We ran GGA-PBE on Sr₄ScNbSe₈ (C2/m, #12) (2 GPa) and found that its cell parameter a is 16.26 Å, its b is 5.053 Å, its c is 10.06 Å, its crystal density is 4.736 g/cm^3, its ⟨d_NN⟩ is 2.699 Å and its shortest Nb–X distance (X in the first shell) is 2.526 Å.